r2SCAN+rVV10 predicts that an In atom (bonded to 3 C, and to N of the surface) of intact adsorbed InMe3 on (10$\bar{1}$0) surface of β-Si$_3$N$_4$ with NH$_2$ and NH coverages of 4.5 and 4.5 nm⁻² (areal coverage of 0.76 per square nanometer) has a shortest bond length In-C of 2.19 Å, a longest bond length In-C of 2.21 Å, a bond length In-N (to the surface) of 2.35 Å and a height above the adsorbate-free surface's top heavy atom of 1.4 Å.
r2SCAN+rVV10 predicts that an In atom (in C2H6In; bonded to 2 C, and to 2 P of the surface) of the adsorbed product of the step InMe3 → InMe2* + Me* on clean (110)-oriented InP surface (areal coverage of 0.68 per square nanometer) (remark: the product may have lower forms) has a shortest bond length In-C of 2.16 Å, a longest bond length In-C of 2.17 Å, a shortest bond length In-P (to the surface) of 2.67 Å, a longest bond length In-P (to the surface) of 2.83 Å and a height above the adsorbate-free surface's top heavy atom of 1.6 Å.
r2SCAN+rVV10 predicts that an In atom (bonded to 3 C, and to O of the surface) of intact adsorbed InMe3 on α-quartz SiO$_2$(10$\bar{1}$0) (vicinal silanol density 7.6 nm⁻²) (areal coverage of 0.76 per square nanometer) has a shortest bond length In-C of 2.17 Å, a longest bond length In-C of 2.19 Å, a bond length In-O (to the surface) of 2.38 Å and a height above the adsorbate-free surface's top heavy atom of 2.3 Å.